First-principles data

| Formula | Case | Method | Remark | Result |
|---|---|---|---|---|
| hydroxyl-covered monoclinic HfO2(-111) with OH densities of 2.3 nm⁻² (terminal) and 2.3 nm⁻² (bridging) | F atom (bonded to Hf of the surface) of reacted SF4 (split into F3S (on O) and F (on Hf)), adsorption density 0.76 nm⁻² | PBEsol ΔSCF on r²SCAN+rVV10 geometries | its lab check passed, but had no case like this; other products may be lower | binding energy E_b of the fluorine 1s level with respect to the vacuum level of the surface without adsorbates (calibrated to one measured line) 688.87 eV |
| hydroxylated wurtzite ZnO(10-10) with 3.0 terminal OH, 3.0 bridging OH and 3.0 H2O per nm² | F atom (in F6Mo; bonded to Mo, and to Zn of the surface; one of 3 alike) of reacted MoF6 (turned into F6MoO (with O from the slab, on Zn)), adsorption density 0.75 nm⁻² | r²SCAN ΔSCF on r²SCAN+rVV10 geometries | its lab check passed, but had no case like this; other products may be lower | binding energy E_b of the fluorine 1s level with respect to the vacuum level of the surface without adsorbates (calibrated to one measured line) 688.99 eV |
| AlN(0001) with 0.75 F per top-layer Al atom | surface F atom (bonded to Al; accepting an H bond from S; level with the adsorbate-free surface's top heavy atom; one of 5 alike) beside intact adsorbed EtSH, adsorption density 1.00 nm⁻² | PBEsol ΔSCF on r²SCAN+rVV10 geometries | its lab check passed, but had no case like this; the slab has an unscreened polarization field; the slab's own field lowers the top's lines by roughly 0.55 eV against the substrate's; a bond of the surface opens | binding energy E_b of the fluorine 1s level with respect to the vacuum level of the surface without adsorbates (calibrated to one measured line) 690.50 eV |
| bare monoclinic-phase ZrO2 (-111) substrate | F atom (bonded to Si, and to Zr of the surface; F-Si 1.67 Å, F-surface Zr 2.35 Å) of intact adsorbed SiF4, adsorption density 0.75 nm⁻² | HSE06 ΔSCF on r²SCAN+rVV10 geometries | its lab check passed, but had no case like this; at best metastable, as a reacted form is lower | binding energy E_b of the fluorine 1s level with respect to the vacuum level of the surface without adsorbates (calibrated to one measured line) 691.80 eV |
| bare Al(111) | F atom (bonded to 2 Al of the surface; one of 2 alike) of the adsorbed product of the step WF5* → WF4* + F* (earlier: WF6 dissociates at its bond to F), coverage 0.91 per nm² | r²SCAN ΔSCF on r²SCAN+rVV10 geometries | its lab check passed, but had no case like this; not fully relaxed in its magnetic state; may be in another magnetic state; the product may have lower forms | E_B(F 1s) (E_F = 0, calibrated to one experimental line) 685.90 eV |
| GaN with SiO2 films on its polar faces | added F atom (bonded to 2 Ga at 1.93 to 1.95 Å with an angle of 145°; 0.2 Å into the GaN from the interface at the Ga face (0001) of GaN) at an N vacancy with added F (charge 0; 0.2 Å into the GaN from the interface at the Ga face (0001) of GaN) in a stack | PBEsol ΔSCF on HSE06 geometries | atoms' shifts narrowly missed their lab check; one small model of the interface | F 1s BE referenced to the GaN VBM (calibrated to a single experimental peak) 684.11 eV |
| SiO2 film on the Si(110) substrate | added F atom (bonded to 1 Si at 1.60 Å; 0.5 Å into the amorphous SiO2 from the interface) at a Si dangling bond (backed by three Si, a centre of the Pb family) with added F (charge 0; 0.1 Å into the Si from the interface) in a stack | HSE06 ΔSCF | atoms' shifts narrowly missed their lab check; one small model of the interface | F 1s BE (vs. Si VBM, calibrated to one measured peak) 684.48 eV |
| Si(100)-(2×1) with one NH2 and one H coadsorbed on each dimer in a non-alternating arrangement along the row | F atom (in F4S, which has no bond to the surface; bonded to S; one of 2 alike) of reacted SF6 (split into F4S (with no bond to the surface) and 2 × F (on Si)), adsorption density 0.85 nm⁻² | PBEsol ΔSCF on r²SCAN+rVV10 geometries | its lab check passed, but had no case like this; other products may be lower; less sure, as electrons probably drifted into a level that the hole pulls down | binding energy E_b of the fluorine 1s level with respect to the vacuum level of the surface without adsorbates (calibrated to one measured line) 692.22 eV |
| amorphous In3GaZn2O8 capped with amorphous Al2O3 | added F atom (bonded to 1 Ga at 1.90 Å and 1 In at 2.24 Å with an angle of 111°; 1.2 Å into the amorphous In3GaZn2O8 from the interface) at an O vacancy with added F (charge +1; 1.2 Å into the amorphous In3GaZn2O8 from the interface) in a stack | HSE06 ΔSCF | atoms' shifts narrowly missed their lab check; one small model of the interface | F 1s BE vs. amorphous In3GaZn2O8 VBM (calibrated to one measured line) 683.06 eV |
| pristine (0001) facet of hexagonal-phase La2O3 | F atom (in F4S; bonded to S, and to La of the surface; F-S 1.58 Å, F-surface La 3.00 Å) of reacted SF6 (split into F4S (on La) and 2 × F (on La)), adsorption density 0.83 nm⁻² | HSE06 ΔSCF on r²SCAN+rVV10 geometries | its lab check passed, but had no case like this; other products may be lower; a little less sure, as it converged slowly | binding energy E_b of the fluorine 1s level with respect to the vacuum level of the surface without adsorbates (calibrated to one measured line) 693.20 eV |
| Ge(100)-(2×1) with one OH and one H coadsorbed on each dimer in a non-alternating arrangement along the row | F atom (in F5W; bonded to W; accepting an H bond from O; one of 4 alike) of the adsorbed product of the step O-H* + WF6 → O-WF5* + HF, adsorption density 0.78 nm⁻² | PBEsol ΔSCF on r²SCAN+rVV10 geometries | its lab check passed, but had no case like this; the product may have lower forms; less sure, as electrons probably drifted into a level that the hole pulls down | binding energy E_b of the fluorine 1s level with respect to the vacuum level of the surface without adsorbates (calibrated to one measured line) 690.24 eV |
| clean β-Ga2O3(010) slab | F atom (in F4Mo; bonded to Mo; F-Mo 1.82 Å) of reacted MoF6 (split into F4Mo (on Ga and O) and 2 × F (on Ga)), adsorption density 0.73 nm⁻² | HSE06 ΔSCF on r²SCAN+rVV10 geometries | its lab check passed, but had no case like this; the surface is metastable, as it has a lower form; other products may be lower; less sure, as electrons probably drifted into a level that the hole pulls down | binding energy E_b of the fluorine 1s level with respect to the vacuum level of the surface without adsorbates (calibrated to one measured line) 691.66 eV |
| pristine W(110) | F atom (bonded to W; F-W 1.84 Å; one of 2 alike) of intact adsorbed WF6, adsorption density 0.88 nm⁻² | PBEsol ΔSCF on r²SCAN+rVV10 geometries | its lab check passed, but had no case like this; at best metastable, as a reacted form is lower | E_B(F 1s) (E_F = 0, calibrated to one experimental line) 684.78 eV |
| layer of (100)-oriented o-Hf0.5Zr0.5O2 with an amorphous SiO2 underlayer | added F atom (bonded to 1 Zr at 2.08 Å and 1 Hf at 2.09 Å with an angle of 113°; 0.3 Å into the orthorhombic Hf0.5Zr0.5O2 from the interface) at an O vacancy with added 2 F (charge +2; 0.3 Å into the orthorhombic Hf0.5Zr0.5O2 from the interface) in a stack | r²SCAN ΔSCF on HSE06 geometries | atoms' shifts narrowly missed their lab check; one small model of the interface; the alloy is an ordered stand-in; the defect has rebonded away from its first site | core-level F 1s binding energy (from the valence band maximum of orthorhombic Hf0.5Zr0.5O2, calibrated to one measured line) 683.70 eV |
| F/a-Al2O3 at 7.2 F atoms nm⁻² | surface F atom (bonded to Al; accepting an H bond from O; 0.3 Å above the adsorbate-free surface's top heavy atom) beside intact adsorbed H2O2, adsorption density 0.90 nm⁻² | r²SCAN ΔSCF on r²SCAN+rVV10 geometries | its lab check passed, but had no case like this; one small patch, and a learned potential made the glass; the surface is metastable, as it has a lower form; a bond of the surface opens | binding energy E_b of the fluorine 1s level with respect to the vacuum level of the surface without adsorbates (calibrated to one measured line) 691.82 eV |
| clean (100)-oriented MgO surface | F atom (bonded to 2 Mg of the surface) of reacted XeF2 (split into Xe (with no bond to the surface) and 2 × F (on Mg)), adsorption density 0.71 nm⁻² | HSE06 ΔSCF on r²SCAN+rVV10 geometries | its lab check passed, but had no case like this; other products may be lower | binding energy E_b of the fluorine 1s level with respect to the vacuum level of the surface without adsorbates (calibrated to one measured line) 687.56 eV |
| clean β-Si3N4(0001) slab | F atom (in C4F5; bonded to C, and to Si of the surface) of reacted octafluorocyclobutane (split into C4F5 (on N and Si) and 3 × F (on Si)), adsorption density 0.67 nm⁻² | HSE06 ΔSCF on r²SCAN+rVV10 geometries | its lab check passed, but had no case like this; the surface is metastable, as it has a lower form; other products may be lower | binding energy E_b of the fluorine 1s level with respect to the vacuum level of the surface without adsorbates (calibrated to one measured line) 693.51 eV |
| bare anatase TiO2(101) | F atom (bonded to Si; one of 2 alike) of intact adsorbed SiF4, coverage 0.86 per nm² | PBEsol ΔSCF on r²SCAN+rVV10 geometries | its lab check passed, but had no case like this; at best metastable, as a reacted form is lower | binding energy E_b of the fluorine 1s level with respect to the vacuum level of the surface without adsorbates (calibrated to one measured line) 691.48 eV |
| Al2O3/GaN(0001) interface | added F atom (bonded to 2 Ga at 1.90 to 1.95 Å with an angle of 142°; 0.4 Å into the GaN from the interface at the Ga face (0001) of GaN) at an N vacancy with added F (charge 0; 0.4 Å into the GaN from the interface at the Ga face (0001) of GaN) in a stack | r²SCAN ΔSCF on HSE06 geometries | atoms' shifts narrowly missed their lab check; one small model of the interface; the glass has partly ordered | F 1s BE referenced to the GaN VBM (calibrated to a single experimental peak) 684.25 eV |
| NH/TiN(111) (1 ML, bulk-continuation N sites) | F atom (bonded to C; one of 6 alike) of intact adsorbed hexafluoroacetylacetone (enol), adsorption density 1.08 nm⁻² | PBEsol ΔSCF on r²SCAN+rVV10 geometries | its lab check passed, but had no case like this; an idealized termination; a bond of the surface opens | E_B(F 1s) (E_F = 0, calibrated to one experimental line) 688.06 eV |
| SiO2 on the polar faces of 4H-SiC (model 4) | added F atom (bonded to 1 C at 1.39 Å; 0.4 Å into the amorphous SiO2 from the interface at the Si face (0001) of 4H-SiC) at a regular C-C bond with added 2 F (charge 0; 0.4 Å into the 4H-SiC from the interface at the Si face (0001) of 4H-SiC) in a stack | PBEsol ΔSCF on HSE06 geometries | atoms' shifts narrowly missed their lab check; one small model of the interface; a bond of the stack has broken; the named bond stays whole, and another breaks | binding-energy separation between the F 1s core level and the 4H-SiC VBM (calibrated with one measured line) 684.48 eV |